Simulation summary

## Ir2ZnAl (space group Fm-3m, no. 225)
r²SCAN-L results
DOS within ~0.2 eV of EF: 0.246 states/eV per atom
average Fermi velocity: 9.741 10⁵ m/s

## La4B2O3N2 (space group Cm, no. 8)
TPSS results
DOS within ~0.4 eV of EF: 0.316 states/eV per atom

## Ca5InGa2 (space group Fmmm, no. 69), Ca_i⁰, vs. pure elements, 32 atoms/cell
r2SCAN results
ΔEf: 0.94 eV

## Zr2Si(10-10) (space group P-62m, no. 189), 19.0 Å thick film
PBEsol results
work function φ: 3.68 eV

## Mg2CdZnSe4 (space group P3m1, no. 156)
PET-OMAD-S (machine-learned potential) results
atomic volume: 25.7 Å3/atom

## CuV2F12 (space group P-1, no. 2)
r²SCAN+D3(BJ) results
formation enthalpy: -2.70 eV atom⁻¹

## CdIn4As4Se (space group R3m, no. 160)
PET-OMAD-S (machine-learned potential) results
remark: without LO-TO splitting
highest-frequency Γ mode without LO–TO splitting: 218 cm⁻¹

## CoPtCu(110) (space group P4mm, no. 99), 7.6 Å thick film
r2SCAN results
DOS within ~0.2 eV of EF: 0.656 states/eV per atom
spin polarization near the Fermi level: -39.63 %
maximum local spin moment: 2.151 Bohr magnetons

## SrPb2I2Br4 (space group Pm)
DD-r²SCANH results
calculated VBM–CBM gap: 3.97 eV

## ordered CdS0.2Se0.8 (space group C2/m, no. 12)
rMS-RPBEl results
remark: doubtful: it includes the strain energy of another functional's geometry
formation enthalpy: -0.40 eV atom⁻¹

## FeSeS(001) (space group P2_13, no. 198), 8.3 Å thick film
PBEsol results
E_vac − E_CBM: 4.55 eV

## UPO4Cl(001) (space group Cmcm, no. 63), 7.0 Å thick film
PBEsol results
magnetic moment: 0.29 μB/atom